PBE+D3(BJ) gives tungsten molybdenum oxide (WMoO<sub>4</sub>) [P-6m2] (+1% equibiaxial strain in (0001)) a strain normal to the (0001) plane of -0.331 %. DFT (PBEsol) gives MgZnTe2 [P3m1] (+0.8% biaxial strain in the (0001) plane) a strain normal to the (0001) plane of -0.554 %. DFT-LDA predicts that scandium zinc aluminum oxide (ScZnAlO<sub>4</sub>) [R3m] (-0.75% equibiaxial strain in (0001)) has a strain normal to the (0001) plane of 0.647 %. DFT (PBE) gives MgSnN2 [P3m1] (-1% biaxial strain in the (0001) plane) a strain normal to the (0001) plane of 0.637 %. r2SCAN meta-GGA gives magnesium zinc oxide (MgZn<sub>3</sub>O<sub>4</sub>) [P3m1] (-0.8% equibiaxial strain in (0001)) a strain normal to the (0001) plane of 0.818 %. DFT (PBEsol) predicts that Cd1 S4 Se1 Zn4 [R3m] (+1.5% equibiaxial strain in (0001)) has a strain normal to the (0001) plane of -1.002 %. DFT (PBE) gives InAlO3 [R3c] (-1% biaxial strain in the (0001) plane) a strain normal to the (0001) plane of 0.690 %. PBE+D3(BJ) gives Hf2Ta2TiSe10 [P3m1] (+0.5% biaxial strain in the (0001) plane) a strain normal to the (0001) plane of -0.226 %. r2SCAN meta-GGA predicts that lead tin niobium oxide (Pb<sub>2</sub>SnNb<sub>3</sub>O<sub>9</sub>) [P-3m1] (-0.8% equibiaxial strain in (0001)) has a strain normal to the (0001) plane of 1.392 %. DFT (PBEsol) gives InCu3O2 [R-3m] (+1.2% biaxial strain in the (0001) plane) a strain normal to the (0001) plane of -1.506 %. DFT (PBE) predicts that tungsten molybdenum nitride (WMoN<sub>2</sub>) [P3m1] (-2% equibiaxial strain in (0001)) has a strain normal to the (0001) plane of 1.133 %. PBE+D3(BJ) gives Mo1 Se1 Te1 [P-6m2] (-1% equibiaxial strain in (0001)) a strain normal to the (0001) plane of 0.436 %.